DFT results

* Y2CuAu (Fm-3m): HSE06 lowest zone-centre optic mode frequency (negative when imaginary) 53.81 1/cm
* Ba2AgSb (No. 160): PBEsol lowest zone-centre optic mode frequency (negative when imaginary) 49.85 1/cm
* CoRh (No. 38): PBEsol lowest zone-centre optic mode frequency (negative when imaginary) 154.9 1/cm
* NSe (C2/c), at 1 GPa: rVV10 lowest zone-centre optic mode frequency (negative when imaginary) 42.73 1/cm
* MgYZn2Ga (No. 119): r2SCAN lowest zone-centre optic mode frequency (negative when imaginary) 99.10 1/cm
* Cd4Zn3S5Te2 (No. 160), ε_biax = +1% in the (0001) plane, all other strains zero: Stillinger-Weber (force field) lowest zone-centre optic mode frequency (negative when imaginary) 28.64 1/cm
* ZrPtAl (No. 194): r2SCAN lowest zone-centre optic mode frequency (negative when imaginary) 35.68 1/cm
* Ru3RhAl4 (No. 65): PBEsol lowest zone-centre optic mode frequency (negative when imaginary) 120.5 1/cm, electron-phonon coupling parameter 0.320, electron mean free path at 300 K 9.468 nm
* In4GaPSb4 (No. 160): PBEsol lowest zone-centre optic mode frequency (negative when imaginary) 26.01 1/cm
* W2Mo4RuRh (Pmmm): PBEsol lowest zone-centre optic mode frequency (negative when imaginary) 81.62 1/cm
* TiNbMoZn (P4mm), -3% uniaxial strain along [001]: r2SCAN lowest zone-centre optic mode frequency (negative when imaginary) 147.3 1/cm
* KYS2 (No. 166): r2SCAN+D3(BJ)-ATM lowest zone-centre optic mode frequency (negative when imaginary) 111.5 1/cm, mean electronic dielectric constant ε_∞ 4.456, static refractive index n(0) averaged over directions 2.111, Δn (n_e − n_o) -0.245
* CrB-type YSi (No. 63), -0.8% [100] uniaxial strain: r2SCAN lowest zone-centre optic mode frequency (negative when imaginary) 154.2 1/cm
* Lu3FeSb (No. 221): HSE06 lowest zone-centre optic mode frequency (negative when imaginary) 58.31 1/cm
* VPd3 (No. 221), uniaxial strain ∥ [111]: +2.25%, transverse dimensions constant: HSE06 (remark: not the ground state; doubtful) lowest zone-centre optic mode frequency (negative when imaginary) 98.20 1/cm
* KAgSe (P4/nmm), +5.4% shear strain between [001] and [110]: PET-OMAD-S (machine-learned potential) lowest zone-centre optic mode frequency (negative when imaginary) 46.29 1/cm